DFT results

Ag₃La₂₀LiS₃₂ (I4̄, #82) by r2SCANh -> calculated band gap with spin-orbit coupling 2.49 eV, density 5.17 g/cm³, energy above competing phases 24 meV/atom